[DFT (r2SCAN)] Au: density of states within about 0.2 eV of the Fermi energy = 0.271 states/eV per atom, mean Fermi velocity ⟨vF⟩ = 14.19 10⁵ m/s, Hill shear modulus = 18.57 GPa, Hill Young's modulus EH = 53.58 GPa, elastic modulus C11 = 170.6 GPa, elastic modulus C12 = 148.6 GPa [observed: shear modulus 28.5 GPa (polycrystal, hard-drawn), Young's modulus 78.5 GPa (fcc, hard-drawn metal), C11 186 GPa (fcc), C12 157 GPa (fcc)]
[revPBE] orthorhombic PtSi: density of states within about 0.2 eV of the Fermi energy = 0.233 states/eV per atom
[DFT (PBEsol)] AgSn [Pmmn]: density of states within about 0.2 eV of the Fermi energy = 0.371 states/eV per atom, mean Fermi velocity ⟨vF⟩ = 9.531 10⁵ m/s
[DFT (LDA)] 1T-PtSe2: density of states within about 0.2 eV of the Fermi energy = 0.249 states/eV per atom
[revPBE] ordered Zr0.5Ti0.5Ge0.5Si1.5 [C2]: density of states within about 0.2 eV of the Fermi energy = 0.361 states/eV per atom
[DFT (PBE)] PtSn4 [Ccce], +3% strain along the [001] axis, no transverse cell relaxation: density of states within about 0.2 eV of the Fermi energy = 0.305 states/eV per atom
[DFT (r2SCAN)] LaB3C3 [R3m]: density of states within about 0.2 eV of the Fermi energy = 0.173 states/eV per atom
[DFT (PBE)] Hf2CoRu3Si4 [C222]: density of states within about 0.2 eV of the Fermi energy = 0.448 states/eV per atom
[DFT (PBEsol)] CoPdB [Fmmm], on the lattice of CoNiB: density of states within about 0.2 eV of the Fermi energy = 0.611 states/eV per atom, spin polarization ratio near the Fermi energy = -8.89 %, largest local magnetic moment (spin contribution) = 0.416 Bohr magnetons
[rVV10] WZrSe4 [P3m1]: density of states within about 0.2 eV of the Fermi energy = 0.363 states/eV per atom
[DFT (PBEsol)] NbW6 [C2/m], +3% biaxial strain in the (001) plane: density of states within about 0.2 eV of the Fermi energy = 0.387 states/eV per atom
[DFT (LDA)] H2TaVS6 [R3]: density of states within about 0.2 eV of the Fermi energy = 0.310 states/eV per atom
[DFT (PBEsol)] L12 TiRh3: density of states within about 0.2 eV of the Fermi energy = 0.870 states/eV per atom, mean Fermi velocity ⟨vF⟩ = 4.194 10⁵ m/s
[PW91] α-WB [I41/amd]: density of states within about 0.2 eV of the Fermi energy = 0.299 states/eV per atom
[DFT (PBEsol)] Mn2OSe [R-3m], constrained to the Fe2OSe lattice: density of states within about 0.2 eV of the Fermi energy = 0.484 states/eV per atom, mean Fermi velocity ⟨vF⟩ = 3.355 10⁵ m/s, spin polarization ratio near the Fermi energy = -24.33 %, largest local magnetic moment (spin contribution) = 3.552 Bohr magnetons
[DFT (PBEsol)] Cu2MnSn [Ama2], +1.5% strain along the [100] axis, no transverse cell relaxation (remark: not the ground state): density of states within about 0.2 eV of the Fermi energy = 0.716 states/eV per atom, spin polarization ratio near the Fermi energy = -33.81 %, largest local magnetic moment (spin contribution) = 2.796 Bohr magnetons, energy relative to the unstrained structure = 1.778 meV atom⁻¹, uniaxial tensile stress (negative in compression) = 2.407 GPa [observed: unstrained Cu2MnSn (Heusler, Fm-3m): ordered moment 4.1 μB (for Mn)]
[DFT (PBEsol)] VNbO4 [P-4m2]: density of states within about 0.2 eV of the Fermi energy = 0.330 states/eV per atom, spin polarization ratio near the Fermi energy = 84.39 %
[DFT (PBE)] Sr3Ni2O5 [Immm]: density of states within about 0.2 eV of the Fermi energy = 0.458 states/eV per atom, spin polarization ratio near the Fermi energy = -58.38 %, largest local magnetic moment (spin contribution) = 0.309 Bohr magnetons
[DFT (PBEsol)] TaNbRu5Co [Immm], +3% strain along the [100] axis, no transverse cell relaxation: density of states within about 0.2 eV of the Fermi energy = 1.226 states/eV per atom
[DFT (PBEsol)] SbAl [I4_1/amd]: density of states within about 0.2 eV of the Fermi energy = 0.518 states/eV per atom, mean Fermi velocity ⟨vF⟩ = 10.59 10⁵ m/s
[DFT (LDA)] La2MoN2O2 [P-6m2], under 20 GPa pressure (remark: doubtful): density of states within about 0.2 eV of the Fermi energy = 0.512 states/eV per atom, largest local magnetic moment (spin contribution) = 0.000 Bohr magnetons
[DFT (PBE)] TiAg [Pm-3m], constrained to the MgAg lattice: density of states within about 0.2 eV of the Fermi energy = 0.928 states/eV per atom, mean Fermi velocity ⟨vF⟩ = 2.837 10⁵ m/s, spin polarization ratio near the Fermi energy = 11.15 %, largest local magnetic moment (spin contribution) = 0.673 Bohr magnetons
[DFT (PBE)] ScSbSeTe2 [Imm2]: density of states within about 0.2 eV of the Fermi energy = 0.466 states/eV per atom
[DFT (PBEsol)] ordered Hf0.5Ti0.5N [P4/mmm], under 7.5 GPa pressure: density of states within about 0.2 eV of the Fermi energy = 0.378 states/eV per atom, mean Fermi velocity ⟨vF⟩ = 7.894 10⁵ m/s
[DFT (r2SCAN)] V4CN3 [P3m1], uniaxial strain ∥ [11-20]: -1.5%: density of states within about 0.2 eV of the Fermi energy = 0.646 states/eV per atom, energy relative to the unstrained structure = 0.823 meV atom⁻¹, uniaxial tensile stress (negative in compression) = -1.972 GPa
[DFT (LDA)] CuTe [P6_3/mmc]: density of states within about 0.2 eV of the Fermi energy = 0.477 states/eV per atom, mean Fermi velocity ⟨vF⟩ = 7.627 10⁵ m/s
[DFT (PBE)] Mg2AuGe [F-43m], constrained to the Mg2CuGe lattice: density of states within about 0.2 eV of the Fermi energy = 0.497 states/eV per atom, mean Fermi velocity ⟨vF⟩ = 8.144 10⁵ m/s
[DFT (PBE)] PdPb2 [I4/mcm]: density of states within about 0.2 eV of the Fermi energy = 0.488 states/eV per atom
[DFT (PBE)] double perovskite Ba2CoMoO6: density of states within about 0.2 eV of the Fermi energy = 0.469 states/eV per atom, spin polarization ratio near the Fermi energy = -99.93 %
[r2SCAN+D3(BJ)] TaPtS4 [P2/m], under 0.5 GPa pressure: density of states within about 0.2 eV of the Fermi energy = 0.547 states/eV per atom
[r2SCAN+rVV10] PtNiGeSi [Pm]: density of states within about 0.2 eV of the Fermi energy = 0.249 states/eV per atom
[DFT (PBEsol)] Heusler MnFe2Al (remark: not the ground state; doubtful): density of states within about 0.2 eV of the Fermi energy = 0.447 states/eV per atom, spin polarization ratio near the Fermi energy = 82.09 %